Simulation summary

Calculations on a silicon dopant on a boron site (SiB) in α-lithium nitridoborate (sublattice concentration 1/4) with HSEsol yield a calculated largest gap near E_F of 1.208 eV, a calculated occupied-unoccupied gap of 1.208 eV, a total magnetization of the cell of 1 μB and a largest atomic spin magnetic moment of 0.148 μB.
Calculations on a (10-10)-oriented L11 CoPt surface (4.6 Å thick) with PBEsol yield a mean nearest-neighbour distance of 2.444 Å, an extent of the slab's atomic coordinates along the surface normal of 3.410 Å and a smallest interatomic separation of 2.388 Å.